{"compound": "Si", "system": "substitutional arsenic complexed with a fluorine interstitial, charge +1, spin 1/2, about Cs symmetry, nucleus: Si with 4 Si at 2.34 to 2.35 Å, 5.59 Å from the atom with the most spin", "method": "DD-PBE0 on HSE06 geometries", "remark": "this charge is never the stable one; probably depends on the cell's size; the isotropic part lacks core polarization", "isotropic ²⁹Si hyperfine coupling a [MHz]": -19.2, "axial ²⁹Si hyperfine coupling b (A∥ = a + 2b) [MHz]": -1.07}